Calculated properties

Task: estimate the r2SCAN result for antipolar orthorhombic ZrO₂ (Pbca) with 3.12% N substitution on the anion sublattice and 1.56% compensating vacancies on the O sublattice (clamped to the polar phase's (001) plane at 0% biaxial strain, in its own lowest orientation, Zr32O61N2 cell) (remark: not checked against measurements).
Answer: shortest cell edge in the pseudocubic setting 5.075 angstrom, length of the middle pseudocubic axis 5.106 angstrom and largest of the three pseudocubic cell lengths 5.281 angstrom

Task: estimate the PBEsol on r²SCAN geometries result for Rh diffusing by the vacancy mechanism in TiSi₂ (Fddd, #70) (starting from Rh on Si's site and a vacancy of Si, whose lowest pair has Rh moved to Ti's site, axes a < b < c) (remark: the same calculation in r2SCAN missed its lab check).
Answer: activation energy of diffusion at a fixed vacancy concentration 0.23 eV

Task: estimate the rev-vdW-DF2//r²SCAN+rVV10 result for the etch step (*O)(*Si)(*SiCl)SiCl + Cl2(g) → (*O)(*SiCl)SiCl2 + *SiCl (Cl2 breaking the Si-Si back bond; O inserted in one of its back bonds) on Si(100)-(2×1), with one Cl on each dimer atom (1.18 nm² cell) (remark: not checked against measurements).
Answer: energy of the product state with respect to the non-interacting reactants -2.34 eV

Q: What does r²SCAN molecular dynamics give for the recoil ejection of HfCl from the surface of (1̄11) facet of monoclinic HfO₂, bare before replacement of O by 2 Cl at 0.8 nm⁻² (kick along the outward normal to the group HfCl as a whole with ligands that it shared with its neighbours, which has 5 Hf-O, 1 Hf-Cl and 1 Cl-Hf bonds to the surface and whose Hf lies 1.77 Å below the highest atom, 1.31 nm² cell at 0 K, one trajectory after a recoil of 19.6 eV, the departing fragment being the kicked atoms with any ligands that hung on them, less any that have broken away) (remark: may be off, as the trajectory didn't conserve energy well)?
A: The local magnetic moment of the ejected fragment (atomic spheres) at 13.9 fs is 0.00 μB, the local magnetic moment of the ejected fragment (atomic spheres) at 25.55 fs is 0.00 μB, the local magnetic moment of the ejected fragment (atomic spheres) at 41.04 fs is 0.00 μB, the local magnetic moment of the ejected fragment (atomic spheres) at 57.25 fs is 0.00 μB, the local magnetic moment of the ejected fragment (atomic spheres) at 77.99 fs is 0.00 μB and the local magnetic moment of the ejected fragment (atomic spheres) at 108.08 fs is 0.00 μB.

Q: What does r²SCAN+rVV10 give for the CoSi₂/Al₀.₈₆B₀.₁₄N/CoSi₂ stack in short circuit ((0001)-oriented wurtzite film, Si-terminated (111) electrodes) (8 cation planes thick, ordered alloy with zigzag chains of the rarer cation, fluorite-type CoSi2 strained to fit the film, abrupt single-domain model) (remark: not checked against measurements; the electrode is strained by up to 7.1%; an electrode reconstructed)?
A: The zero-field Pz of the mid-film structure (layered hexagonal reference) is 139.3 μC/cm2, the electric displacement field at the center of the film is 140.0 μC/cm2 and the strain normal to the interface at the film's mid-thickness, taking bulk with the same in-plane lattice as zero is 0.1 %.

Q: What does ωB97M-V//ωB97X-D3(BJ) give for the gas-phase oxidative addition of N₂H₄ to CuI to form Cu(NH₂)₂I (remark: spin-contaminated)?
A: The κ_Eckart (highest TS, 100 °C) is 1.1, the κ_Eckart (highest TS, 200 °C) is 1.1, the κ_Eckart (highest TS, 300 °C) is 1.1 and the κ_Eckart (highest TS, 400 °C) is 1.

Q: What does r²SCAN (VASP) give for C-site B at the (111) ISF in C (Fd3̄m, #227) (charge 0, with its carrier, as in a heavily doped crystal) (remark: not checked against measurements)?
A: The E_seg at the site nearest the fault plane, negative for binding is -0.201 eV.

Q: What does HISS give for a Si dangling bond (backed by two C and one N) with added OH near the interface of nitrided SiO2 on 4H-SiC(11-20) (0.7 Å into the 4H-SiC from interface 2) (remark: one site in one model; shallow levels aren't counted; a lower structure may be missing; its depth differs with its charge)?
A: The stable charge state across the 4H-SiC band gap is 0.00 e.

Q: What does r²SCAN with semicore states give for an O atom (bonded to 2 In and 2 Ga at 1.93 to 2.21 Å) in a-InGaO (In:Ga = 1:5) (defect-free, quenched sample 5) (remark: such values missed their lab check; a learned potential made the glass; the sign means little, as η is near 1)?
A: The ¹⁷O quadrupole coupling constant (C_Q) is 1.61 MHz.

Q: What does r²SCAN on r²SCAN+rVV10 geometries give for the reaction Si-O + H2 → Si-H + H-O of one molecule with one Si-O bond in glassy SiO₂ of low density (lowest found in a search over such bonds) (remark: the same calculation in r2SCAN+rVV10 missed its lab check on reaction energies; the glass is a bond-switching model)?
A: The reaction energy ΔE referenced to the isolated molecule and the bare glass, negative if favorable is 0.51 eV.

Task: estimate the LAK on r²SCAN geometries result for an In atom (bonded to 5 O; 2.69 Å from the defect) at interstitial H (charge +1; as a hydroxyl; nearest metals In at 2.6 Å, In at 2.7 Å, In at 2.8 Å, Zn at 3.0 Å and In at 3.1 Å) in a-InZnO (In:Zn = 1:1) (remark: such values missed their lab check, which had only other elements; a learned potential made the glass).
Answer: ¹¹⁵In quadrupolar coupling constant C_Q -211 MHz

Q: What does DD-r²SCAN + one-dimensional multiphonon theory with HSE06 coupling give for the Si-Mg pair (Si(C)–Mg(Si)) in 4H-SiC (P6₃mc, #186) (on the hexagonal site of Si and the quasi-cubic site of C, net spin 1 μB at charge +1 and 0 μB at charge 0, in a metastable form at charge 0) (remark: it has rearranged away from the named sites; one charge is never the lowest (negative U); other routes probably dominate; such values missed their lab check badly, and real capture can be far faster)?
A: The σn(T = 300 K) for direct multiphonon capture of an electron at a defect of charge +1 is 1.7e-24 cm².

Task: estimate the rev-vdW-DF2 result for the reaction Ni(dmap)2* → Ni(CH3N(CH3)CH2C(CH3)O)(dmap)* + H* on Al/Ni-terminated NiAl(110) precovered with 1.2 dmap per nm² (1.64 nm² cell, dmap: 1-dimethylamino-2-propoxide) (remark: this method missed its lab check on clean surfaces' barriers; the layer has a lower arrangement that the search missed; the search may have missed a lower arrangement of the layer; the clean surface was searched harder than the layer).
Answer: transition-state destabilization relative to the clean surface, both energies referenced to the gas (positive = less stable) 0.54 eV

Q: What does r2SCAN give for BAs (F-43m) (in shear on (001) along [100], other stresses relaxed)?
A: The energy increase ΔE relative to the unsheared crystal at 1.4% shear strain is 1.3 meV per atom, the energy increase ΔE relative to the unsheared crystal at 3.5% shear strain is 8.2 meV per atom, the energy increase ΔE relative to the unsheared crystal at 7% shear strain is 32.6 meV per atom, the energy increase ΔE relative to the unsheared crystal at 10.5% shear strain is 72.6 meV per atom, the energy increase ΔE relative to the unsheared crystal at 14% shear strain is 127.3 meV per atom and the energy increase ΔE relative to the unsheared crystal at 17.5% shear strain is 194.6 meV per atom.

Task: estimate the HSE06 ΔSCF on r²SCAN+rVV10 geometries result for a Cl atom (bonded to 2 Ga of the surface; one of 2 alike) of reacted Si2Cl6 (split into Cl4Si2 (on O) and 2 × Cl (on Ga)) on β-Ga₂O₃ (010) surface without adsorbates (coverage 0.73 per nm²) (remark: not checked against measurements; the surface is metastable, as it has a lower form; other products may be lower).
Answer: Cl 2p3/2 core-electron binding energy shift (ΔCEBE) relative to Cl bound to Si in an isolated Si₂Cl₆ molecule -1.17 eV

Task: estimate the r²SCAN+rVV10 result for (111)-oriented polar orthorhombic HfO₂ (space group Pca2_1) between short-circuited (0001)-oriented rhenium electrodes (6 cation planes thick, hcp Re strained to fit the film, abrupt single-domain model, polarization counted from cubic fluorite) (remark: the same calculation in HSE06 missed its lab check).
Answer: electron SBH at the interface on the tail side of the polarization vector 1.92 eV, Schottky barrier for electrons ΦBn (P toward the contact) 2.11 eV, hole barrier height for polarization directed away from the interface 3.02 eV and hole Schottky barrier height with polarization pointing toward the interface 2.83 eV

Task: estimate the harmonic transition-state theory on optB88-vdW//rev-vdW-DF2 result for the reaction Al(CH3)3* + WO2Cl2* → Al(CH3)3Cl* + WO2Cl* on W(110) (remark: the same calculation in rev-vdW-DF2 missed its lab check on barriers; a pose with a barely broken bond is lower; close to its periodic image, so may depend on the cell's size; only an estimate, as no saddle converged; further bonds break past the saddle).
Answer: log10(kf/s⁻¹) at 200 °C, per site at unit coverages -5.2, log10(kf/s⁻¹) at 300 °C, per site at unit coverages -2.0 and log10(kf/s⁻¹) at 400 °C, per site at unit coverages 0.3

Q: What does r2SCAN give for the C-C pair (C(N)–C(N)) in wurtzite AlN (P6₃mc, #186) (in its lowest form at each charge) (remark: not checked against measurements)?
A: The relaxation volume ΔV_rel of the 0 charge state is 6.2 Å³, the slope of the defect formation energy versus biaxial strain in the (001) plane (tensile positive) for charge state 0 is -245 meV/%, the strain sensitivity of the defect formation energy under [100] uniaxial tensile stress, signed minimum over orientations (q = 0) is -103 meV/% and the highest slope of formation energy vs. tensile strain among defect orientations, uniaxial stress along [100], charge 0 is -79 meV/%.

Task: estimate the optB88-vdW on rev-vdW-DF2 geometries result for an ordered monolayer of the carboxylic acid C12H24O3 (R-COOH → RCOO* + ½ H2, R = 11-hydroxyundecyl) on unmodified RuAl (110) surface (3.99 molecules per nm², 1 per cell) (remark: not checked against measurements; r2SCAN+rVV10's magnetism here may be an artefact; noisy by about 0.05 eV).
Answer: surface work function prior to functionalisation 4.92 eV

Task: estimate the PBEsol result for the band of the rock of CH3 bonded to Si (the 3rd highest in wavenumber of 4 such; one mode per cell) at the reacting site after the step N-H* + SiMe3(NMe2) → N-SiMe3* + HNMe2 on amorphous Si₃N₄ surface terminated with 4.3 NH₂ and 4.3 NH groups per nm² (1.2 nm² cell) (remark: not checked against measurements; one small patch, and a learned potential made the glass; the product may have lower forms).
Answer: per-cell infrared absorption intensity for light polarized normal to the surface 1.7 km/mol

Task: estimate the r²SCAN+rVV10 result for RuCp2 adsorbed on Pt(111), with a quarter layer of O in fcc hollows (2×2) (coverage 0.94 per nm², intact) (remark: the program warned about an electronic state; partly dissociated, with a bond stretched by over 18%; a bond of the surface opens).
Answer: net Bader charge of the adsorbate 1.12 e and work function shift upon adsorption -1.82 eV

Q: What does PBEsol + Kubo-Greenwood give for site-exchange disorder in AlSc (Pm3̄m, #221) (long-range order parameter 0.75, where 1 is ordered and 0 random, begun with parallel moments, atoms at rest, averaged over directions, two spin channels in parallel) (remark: not checked against measurements; spin mixing could raise it; relaxed without spin)?
A: The residual resistivity ρ0 is 153 μΩ-cm.

Q: What does HSE06 on r²SCAN+rVV10 geometries give for polar orthorhombic (Pca21) HfO2 with Ti on 12.5% of the cation sites (clamped to the polar phase's (001) plane at 0% biaxial strain, in its own lowest orientation, one quasi-random Hf28Ti4O64 cell) (remark: not checked against measurements)?
A: The relative energy with respect to the ferroelectric Pca2_1 film is 0.0 meV per formula unit.

Q: What does r2SCAN give for Y diffusing by the vacancy mechanism in MoP (P6̄m2, #187) (on Mo's site, paired with a vacancy of Mo) (remark: a structure wasn't relaxed in its final electronic state)?
A: The Bader charge on Y at the saddle point is 1.59 e, the transition-state yttrium magnetic moment is 0.01 μB, the relaxation volume at the saddle point is 16.8 Å³, the closest Y-P contact in the saddle-point configuration is 2.61 angstrom and the closest Y-Mo contact in the saddle-point configuration is 3.18 angstrom.